Simulation summary

Formula & System & Method & Work function Φ [eV] \\
\hline
In$_5$Ge & (010) surface slab, about 8 Å thick, with Al for the outermost In & DFT-LDA & 4.33 \\